[rev-vdW-DF2] PbHgSe₂ (space group #187): cell volume per atom = 36.1 Å³/atom